AgSbS [Pnma, #62] | DFT (PBEsol) (remark: without LO-TO splitting) | maximum zone-center phonon frequency (no LO-TO splitting) 341 cm^-1
Pt₅Co₃Ti [Imm2, #44] | SevenNet-l3i5 (machine-learned potential) (remark: without LO-TO splitting) | maximum zone-center phonon frequency (no LO-TO splitting) 236 cm^-1
MgZr3O [Cmcm] | PET-MAD-S 1.6 (machine-learned potential) (remark: without LO-TO splitting) | maximum zone-center phonon frequency (no LO-TO splitting) 437 cm^-1
BaMnAs [P4/nmm] | SevenNet-0 (machine-learned potential) (remark: doubtful: it relaxed to a cell whose proportions differ from the given one's by over 8%; without LO-TO splitting) | maximum zone-center phonon frequency (no LO-TO splitting) 155 cm^-1